Calculations on Cu16Zn7InSn8PTe7Se24 in Cm, no. 8 with HSEsol yield a ΔEf of -0.5 eV per atom. With r²SCAN, we obtain for Y2NiSi3 in C222_1, no. 20 an incompressibility of 113 GPa. With r2SCAN+rVV10, we obtain for InHf2S4 in P2/m, no. 10 an average volume per atom of 24 A^3/atom. With r2SCAN, against HSE06's band edges, we obtain for a K_{Ba} center in Ba2MgH2S2 in I4/mmm, no. 139 a donor ionization energy of 1.90 eV, an acceptor ionisation energy (EA − EV) of 1.51 eV and a distance of the deepest charge transition level from the closer band edge of 1.51 eV.